Q: What does DFT-r2SCAN give for an O vacancy near the interface of monoclinic HfO2(001) on amorphous SiO2 (2.2 Å into the amorphous SiO2 from interface 1, total charge 0, reaction: Si-Si + H2O → Si-OH + H-Si) (remark: one path at one site in one model; a route with other bond changes is lower; an end point may not be fully relaxed; may include a change elsewhere in the stack; not checked against measurements)?
A: The saddle-point energy relative to the neutral site and H₂O at infinite separation is 1.26 eV.

Q: What does DFT-HSE06 give for a regular Al-O bond near the interface of Al2O3 on GaN(0001) (1.6 Å into the amorphous Al2O3 from interface 1, the Ga face, (0001), of GaN against Al2O3, total charge 0, reaction: Al-O + H2O → Al-OH + H-O) (remark: one path at one site in one model; the bonds that change differ from those named; more than one step, with one saddle converged; not checked against measurements)?
A: The saddle-point energy relative to the neutral site and H₂O at infinite separation is 1.42 eV.

Task: estimate the r2SCAN+rVV10 result for a regular In-O bond near the interface of amorphous Al₂O₃ on bixbyite In₂O₃(001) (0.6 Å into the bixbyite In2O3 from interface 2, total charge 0, reaction: In-O + H2O → In-OH + H-O) (remark: one path at one site in one model; not checked against measurements).
Answer: saddle-point energy relative to the neutral site and H₂O at infinite separation 0.85 eV and E_FS relative to neutral site + H₂O(g) 0.58 eV

Q: What does DFT-r2SCAN give for a regular Si-N bond near the interface of Si3N4 on the polar faces of GaN (1.1 Å into the amorphous Si3N4 from interface 2, the N face, (000-1), of GaN against Si3N4, total charge 0, reaction: Si-N + H2O → Si-OH + H-N) (remark: one path at one site in one model; the bonds that change differ from those named; an end point may not be fully relaxed; may include a change elsewhere in the stack; more than one step, with one saddle converged; not checked against measurements)?
A: The saddle-point energy relative to the neutral site and H₂O at infinite separation is 1.47 eV.

Task: estimate the HISS result for a regular Hf-O bond near the interface of amorphous HfO2 on amorphous InGa3Zn2O8 (3.0 Å into the amorphous HfO2 from interface 1, total charge 0, reaction: Hf-O + H2O → Hf-OH + H-O) (remark: one path at one site in one model; a route with other bond changes is lower; an end point may not be fully relaxed; may include a change elsewhere in the stack; not checked against measurements).
Answer: saddle-point energy relative to the neutral site and H₂O at infinite separation 1.09 eV

Q: What does HISS give for non-defect Zn-O bond near the interface of a-InGaZn₄O₇ covered by a-Al₂O₃ (0.1 Å into the amorphous InGaZn4O7 from interface 2, total charge 0, reaction: Zn-O + H2O → Zn-OH + H-O) (remark: one path at one site in one model; the bonds that change differ from those named; an end point may not be fully relaxed; more than one step, with one saddle converged; not checked against measurements)?
A: The saddle-point energy relative to the neutral site and H₂O at infinite separation is 1.38 eV.

Task: estimate the DFT-r2SCAN result for non-defect Ga-O bond near the interface of a-InGa₃Zn₂O₈ covered by a-Al₂O₃ (0.9 Å into the amorphous InGa3Zn2O8 from interface 2, total charge 0, reaction: Ga-O + H2O → Ga-OH + H-O) (remark: one path at one site in one model; not checked against measurements).
Answer: saddle-point energy relative to the neutral site and H₂O at infinite separation 0.89 eV and E_FS relative to neutral site + H₂O(g) 0.08 eV

Task: estimate the DFT-r2SCAN result for a regular Si-N bond near the interface of nitrided SiO2 on 4H-SiC(11-20) (0.8 Å into the 4H-SiC from interface 1, total charge 0, reaction: among the atoms of Si-N + H2O, a step that breaks Si-O and O-H and forms Si-O, Si-O and N-H) (remark: one path at one site in one model; a more direct path may be much lower; not checked against measurements).
Answer: saddle-point energy relative to the neutral site and H₂O at infinite separation 1.88 eV

Task: estimate the DFT-r2SCAN result for a regular Al-O bond near the interface of Al2O3 on As-terminated In0.5Ga0.5As(001) (1.0 Å into the amorphous Al2O3 from interface 1, the upper As-terminated (001) face of In0.5Ga0.5As against Al2O3, total charge 0, reaction: Al-O + H2O → Al-OH + H-O) (remark: one path at one site in one model; the bonds that change differ from those named; not checked against measurements).
Answer: saddle-point energy relative to the neutral site and H₂O at infinite separation 1.32 eV and E_FS relative to neutral site + H₂O(g) -1.39 eV

Task: estimate the HISS result for a regular Si-O bond near the interface of SiO2 on Si(001) (0.7 Å into the amorphous SiO2 from interface 1, total charge 0, reaction: among the atoms of Si-O + H2O, a step that breaks O-H and forms Si-O and O-H) (remark: one path at one site in one model; a more direct path may be much lower; not checked against measurements).
Answer: saddle-point energy relative to the neutral site and H₂O at infinite separation 1.57 eV

Q: What does RPBE give for oxygen vacancy near the Si₄O₅N₂/Si(001) interface (4.7 Å into the amorphous Si4O5N2 from interface 1, total charge 0, reaction: among the atoms of Si-Si + H2O, a step that breaks O-H and forms Si-H) (remark: one path at one site in one model; a more direct path may be much lower; may include a change elsewhere in the stack; not checked against measurements)?
A: The saddle-point energy relative to the neutral site and H₂O at infinite separation is 0.89 eV.

Q: What does r2SCAN+rVV10 give for a regular Si-O bond near the interface of SiO2 on the polar faces of GaN (1.3 Å into the amorphous SiO2 from interface 1, the Ga face, (0001), of GaN against SiO2, total charge 0, reaction: Si-O + H2O → Si-OH + H-O) (remark: one path at one site in one model; an end point may not be fully relaxed; more than one step, with one saddle converged; not checked against measurements)?
A: The saddle-point energy relative to the neutral site and H₂O at infinite separation is 0.56 eV.